Calculated properties

compound & case & method & remark & result \\
\hline
fluorite calcium fluoride & migration of the As interstitial, path: the lowest for long-range travel within one plane, charge -1 & r2SCAN & a rival form or path lies close; not checked against measurements & activation energy for migration under hydrostatic strain, volume change -1.5% 0.119 eV; lowest migration barrier over all orientations under -2% biaxial strain in the (001) plane 0.106 eV; lowest migration barrier over all orientations with uniaxial stress along [110] giving -1% strain 0.133 eV \\
adsorbed CN layer on the Si-terminated (210) surface of HfSi (lattice constants b < c < a) & 1.07 nm² surface supercell & RPBE//rev-vdW-DF2 & not checked against measurements; at best metastable in rev-vdW-DF2 & average formation energy per adsorbate at a coverage of 7.5 nm⁻², relative to gas-phase CH$_4$, NH$_3$ and H$_2$ 3.03 eV \\
one chlorine atom introduced into the amorphous Ta$_4$N$_5$ structure & in one cell, at the highest saddle of the easiest endless path, with nearby atoms Ta 2.47, N 2.53, N 2.55, Ta 2.55, N 2.58, Ta 2.60, Ta 2.78, N 2.81, Ta 2.81, Ta 2.96 Å away & r2SCAN & a learned potential made the glass & Cl net atomic charge (Bader partitioning) -0.77 e; approximate V̄_Cl per atom 18.5 Å³; largest displacement magnitude among host atoms (on N) 1.26 Å \\
SiMe3(NHSiMe3) adsorbed on fluorinated monoclinic HfO2(001), with 7.6 bridging F per nm² & not dissociated, surface concentration 0.95E14 cm-2 & r2SCAN+rVV10 & one of several forms of this termination; the surface is metastable, as it has a lower form & adsorption-induced deformation energy of the surface 0.19 eV; adsorbate contribution to the deformation energy 0.16 eV; interaction energy of adsorbate and substrate frozen in their adsorbed geometries -1.42 eV; E$_c$^nl contribution to E$_{ads}$ -0.61 eV \\